1. Hf₂In₂N in P6̄m2: r2SCAN meta-GGA average volume per atom 19 Å³ per atom
2. Li₉Ir₈Al₁₉ in P3̄1m, H at an interstitial site: r2SCAN meta-GGA interstitial hydrogen binding energy -0.52 eV, relaxation volume of one H interstitial 4.1 Å³, change in the cell's net magnetic moment due to a single hydrogen interstitial 0.00 μB
3. ThScAl in I4/mmm: r2SCAN meta-GGA enthalpy of formation -0.2 eV/atom
4. ZrSiSb(0 1 1) surface in Pnma: r2SCAN meta-GGA vacuum work function 4.7 eV
5. epsilon-W₂C(112̄1) surface: r2SCAN meta-GGA vacuum work function 4.7 eV [experimental value: W2C (phase not stated): work function 4.58 eV (thermionic emission)]
6. BaAuGe in P63/mmc: r2SCAN meta-GGA (remark: the magnetic order is undecided) net magnetization 0.0 μB/atom
7. Mn₂FeN₃(101̄0) surface in P6₃/mmc: r2SCAN meta-GGA vacuum work function 4.2 eV
8. LiCu₃ZnSi₂S₇ in Cc: HSE06 hybrid DFT net magnetization 0.0 μB/atom
9. Fe₅SiB₂(1 1 2) surface in I4/mcm: r2SCAN meta-GGA surface energy per unit area 2.4 J/m^2
10. Ga₂SiSe(1 2 0) surface in Pna2₁: r2SCAN meta-GGA surface energy per unit area 0.6 J/m^2
11. BeAl2SiO6 in P-1, (100) surface: r2SCAN meta-GGA surface energy per unit area 0.7 J/m^2
12. Mg₈Zn₃GaSe₁₂ in P1: HSEsol computed bandgap 1.3 eV